DFT results

When a Zn atom (neighbours O at 1.89, 1.90 and 1.97 Å; H at 1.84 Å; nearest metal Zn at 2.80 Å; 1.84 Å from the defect) at an O vacancy holding two H (charge +2; as one H on metal and a hydroxyl; the missing O was bonded to 1 In and 3 Zn; nearest metals Zn at 1.9 Å, In at 1.9 Å, Zn at 2.0 Å, Zn at 3.1 Å and Zn at 3.2 Å) in amorphous InGaZnO4 of low density (4.75 g/cm³) is calculated with r²SCAN ΔSCF (remark: not checked against measurements; a learned potential made the glass; without the cell's charged background, about 0.2 eV higher per unit of positive charge), the ΔEB(Zn 2p) with respect to the pristine-film Zn average is 0.03 eV.
When the reaction N-H* + MoO2Cl2 → N-MoO2Cl* + HCl at a full inhibitor layer of butanoic acid (bound by nPrCOOH + NH2* → C4H7O2* + NH3; 4.3 per nm²) on amorphous Si3N4 with 4.3 NH2 and 4.3 NH per 100 Å² of surface (1.16 nm² supercell, gas pressure 10 Pa) is calculated with transition-state theory on r²SCAN+rVV10 (remark: not checked against measurements; its edge-sharing tetrahedra may be unusually reactive; one patch of a glass that a learned potential made; the slab has a lower form; with estimated vibrations), the log10 k_des (k_des in s⁻¹) for the gaseous product at 400 °C is 11.6 and the log10 of the probability of reaction per gas-surface collision at 400 °C is -8.2.